First-principles data

crystal, system, method, shortest C(ads)–C(surf) bond [Å], largest adsorption-induced change in C-C bond length [Å], maximum adsorption-induced C–N bond length change [Å]
"pyridine adsorbed on bare diamond(100), with symmetric dimers (2×1)", associative (non-dissociative) adsorption at 0.99 nm⁻², r2SCAN+rVV10, 1.55, 0.183, 0.120